Within r2SCAN+rVV10, Ca2YSe3 (space group P-3m1) is found to have a minimum plasma energy over polarizations of 1.59 eV, a ratio of the two largest principal plasma energies (smaller/larger) of 1, a solar absorptance of a flat surface of 63 %, a light transmittance τv of a layer of thickness 10 nm under daylight illumination of 93 %, a −Re(ε)/Im(ε) at a wavelength of 633 nm of 0.00 and a spectral reflectance at 633 nm of 7 %.

Ti3Si2 (space group P4/mbm) was studied in anisotropic Eliashberg theory in r2SCAN, where its superconducting transition temperature from anisotropic Eliashberg theory in r2SCAN, including any correction for spin-orbit coupling equals 0.0 K.

TaMoTe4 (space group Pmn2_1) was studied in optB86b-vdW, where its energy per unit area required to peel a layer from the bulk equals 26.9 meV/Å².

Within DFT (r2SCAN), AsN9 (space group P2_1/c) is found to have an E_f of 0.7 eV/atom.

HgInPSe (space group R3m) was studied in r2SCAN+rVV10, where its E_f equals -0.3 eV/atom.

Within r2SCAN+rVV10, Zn3O(SO4)2 (space group P21/m) is found to have a computed smallest direct gap of 4.12 eV.

Within strained cells' levels (r2SCAN, without spin-orbit coupling), MgGe2O3 (space group Pnma) is found to have a hole deformation potential of 2.1 eV.

Within DFT (r2SCAN), Na2HgSiO4 (space group I-42m) is found to have an E_f of -2.0 eV/atom.